Computed values

H-covered Si(001)-2×1, reaction Ge2H6(g) + H* → GeH3* + GeH4(g) (exchange with a surface group; the molecule's Ge atom gives one of its own H atoms to the leaving group, and takes the surface's) at a surface Si atom, 2.36 nm² cell
functional: transition-state theory on ωB97M-V//r2SCAN+rVV10 with a CCSD(T) cluster correction
remark: not checked against measurements; a lower path may exist
log10 of the reaction rate per free site in s⁻¹ from the gas at 1 Torr and 400 °C: -8.8
log10 of the reaction rate per free site in s⁻¹ from the gas at 1 Torr and 600 °C: -6.1
log10 of the reaction rate per free site in s⁻¹ from the gas at 1 Torr and 800 °C: -4.3
log10 of the reaction rate per free site in s⁻¹ from the gas at 1 Torr and 1000 °C: -3.1
common logarithm of the rate constant in s⁻¹ for the adsorbed reactant to cross the barrier at 400 °C: -1.0
common logarithm of the rate constant in s⁻¹ for the adsorbed reactant to cross the barrier at 600 °C: 2.3